DFT results

## HfW2O8 (P213), N on O's site, site 12b at 0.04 0.81 0.82
HSE results
charge-state transition level (3+/2+) referenced to the VBM: 2.14 eV
charge-state transition level (3+/2+) under the CBM: 3.30 eV

## scandium oxide chloride (ScOCl) (No. 59), Sc self-interstitial
r2SCAN+rVV10 with HSE06 band edges results
remark: further charges may be stable
charge-state transition level (3+/2+) referenced to the VBM: 3.10 eV
charge-state transition level (3+/2+) under the CBM: 2.90 eV
charge-state transition level (2+/+) referenced to the VBM: 4.28 eV
charge-state transition level (2+/+) under the CBM: 1.72 eV
charge-state transition level (+/0) referenced to the VBM: 5.11 eV
charge-state transition level (+/0) under the CBM: 0.89 eV

## MgAgAs-type hafnium nickel stannide, Ga-on-Sn substitution
r2SCAN with HSE06 band edges results
charge-state transition level (0/-) referenced to the VBM: 0.03 eV
charge-state transition level (0/-) under the CBM: 0.43 eV

## SrSnTeO6 (No. 149), N-on-O substitution
DD-RSH-CAM results
charge-state transition level (+/0) referenced to the VBM: 2.71 eV
charge-state transition level (+/0) under the CBM: 3.92 eV
charge-state transition level (0/-) referenced to the VBM: 4.68 eV
charge-state transition level (0/-) under the CBM: 1.96 eV

## Ge3Sb2O9 (P63/m), interstitial O
HSE results
remark: further charges may be stable
charge-state transition level (0/-) referenced to the VBM: 1.33 eV
charge-state transition level (0/-) under the CBM: 3.14 eV
charge-state transition level (-/2-) referenced to the VBM: 1.36 eV
charge-state transition level (-/2-) under the CBM: 3.12 eV

## C8H6Cl2O4 (Pnma), N on O's site, site 8d at 0.1 0.1 0.12
r2SCAN+rVV10 with HSE06 band edges results
charge-state transition level (0/-) referenced to the VBM: 1.83 eV
charge-state transition level (0/-) under the CBM: 0.08 eV

## MgSnAsP (No. 24), H at an interstitial site
HSE results
charge-state transition level (+/-) referenced to the VBM: 1.34 eV
charge-state transition level (+/-) under the CBM: 0.37 eV

## Sr4SbAsO (I4mm), As vacancy
HSE results
charge-state transition level (3+/2+) referenced to the VBM: 0.13 eV
charge-state transition level (3+/2+) under the CBM: 1.61 eV
charge-state transition level (2+/+) referenced to the VBM: 0.89 eV
charge-state transition level (2+/+) under the CBM: 0.85 eV
charge-state transition level (+/0) referenced to the VBM: 1.73 eV
charge-state transition level (+/0) under the CBM: 0.01 eV

## aluminium trifluoride (AlF3) (No. 129), vacant F site, 8j, frac. coords. 0.12 0.12 0.09
DD-RSH-CAM results
charge-state transition level (+/0) referenced to the VBM: 11.32 eV
charge-state transition level (+/0) under the CBM: 3.97 eV
charge-state transition level (0/-) referenced to the VBM: 11.41 eV
charge-state transition level (0/-) under the CBM: 3.88 eV

## BaIn2Se4 (Fddd), Mg on In's site, site 32h at 0.09 0.3 0.25
r2SCAN+rVV10 with HSE06 band edges results
remark: further charges may be stable
charge-state transition level (0/-) referenced to the VBM: 0.56 eV
charge-state transition level (0/-) under the CBM: 2.11 eV

## BaAg2MgV2O8 (No. 147), H at an interstitial site
r2SCAN with HSE06 band edges results
charge-state transition level (+/0) referenced to the VBM: 2.95 eV
charge-state transition level (+/0) under the CBM: 1.48 eV
charge-state transition level (0/-) referenced to the VBM: 3.84 eV
charge-state transition level (0/-) under the CBM: 0.59 eV

## RuIn3 (P42/mnm), interstitial H
HSE results
charge-state transition level (+/0) referenced to the VBM: 0.56 eV
charge-state transition level (+/0) under the CBM: 0.00 eV

## alpha-quartz silicon(IV) oxide (No. 154), As-on-O substitution
r2SCAN with HSE06 band edges results
remark: further charges may be stable
charge-state transition level (0/-) referenced to the VBM: 5.16 eV
charge-state transition level (0/-) under the CBM: 2.62 eV

## BaAl4O7 (No. 31), vacant Al site, 4b site (0.25, 0.18, 0.47)
r2SCAN with HSE06 band edges results
remark: further charges may be stable
charge-state transition level (2+/+) referenced to the VBM: 0.86 eV
charge-state transition level (2+/+) under the CBM: 5.20 eV
charge-state transition level (+/0) referenced to the VBM: 1.94 eV
charge-state transition level (+/0) under the CBM: 4.12 eV
charge-state transition level (0/-) referenced to the VBM: 2.15 eV
charge-state transition level (0/-) under the CBM: 3.91 eV

## BaGeSi3O9 (No. 188), vacant Ba site
DD-RSH-CAM results
remark: further charges may be stable
charge-state transition level (-/2-) referenced to the VBM: 2.88 eV
charge-state transition level (-/2-) under the CBM: 5.56 eV

## Mg2CdSe3 (Cc), Tm on Cd's site
r2SCAN+rVV10 with HSE06 band edges results
remark: 4f levels left out
charge-state transition level (+/0) referenced to the VBM: 2.84 eV
charge-state transition level (+/0) under the CBM: 0.05 eV